Computed values

clean Si(001)-2×1, band of the Si-H stretch of SiH3 bonded to Si (mixed with the symmetric Si-H stretch of SiH2 bonded to Ge and Si; 3 modes per cell) at the reacting site after the step Si2H6(g) → Si2H5* + H* (at neighbouring atoms of two dimers in one row (bare Si and bare Ge)), 2.4 nm² cell by r2SCAN+rVV10 (remark: the product may have lower forms) → harmonic vibrational frequency of the band's lowest mode 2168 cm⁻¹, ω_harm (highest mode of the band) 2221 cm⁻¹
β-Si₃N₄(0001) with 6.0 NH₂/nm² and 6.0 NH/nm², band of the Si-C stretch of CH2 bonded to C and Si (mixed with the skeletal bend at Si bonded to C, two Cl and N; 2 modes per cell) at the reacting site after the step N-H* + Si(nPr)Cl3 → N-Si(nPr)Cl2* + HCl, 1.5 nm² cell by r2SCAN+rVV10 (remark: such values missed their lab check in r2SCAN+rVV10; the product may have lower forms) → harmonic vibrational frequency of the band's lowest mode 736 cm⁻¹, ω_harm (highest mode of the band) 767 cm⁻¹
a-SiO₂ (4.1 OH/nm²), band of the bend of OH bonded to Si (mixed with the Si-O stretch of OH bonded to Si; the 3rd highest in wavenumber of 4 such; 2 modes per cell), 1.5 nm² cell by r2SCAN+rVV10 (remark: such values missed their lab check in r2SCAN+rVV10; one small patch, and a learned potential made the glass) → harmonic vibrational frequency of the band's lowest mode 985 cm⁻¹, ω_harm (highest mode of the band) 997 cm⁻¹, harmonic infrared absorption frequency for surface-normal polarisation 995 cm⁻¹, harmonic wavenumber for an electric field parallel to the surface 987 cm⁻¹
Ge(100)-(2×1) with the dangling bond of each dimer atom saturated by H, band of the bend of GeH bonded to three Ge (4 modes per cell) at the reacting site before the step Ge-H* + HfCl4 → Ge-HfCl3* + HCl, 1.3 nm² cell by r2SCAN+rVV10 → harmonic vibrational frequency of the band's lowest mode 541 cm⁻¹, ω_harm (highest mode of the band) 562 cm⁻¹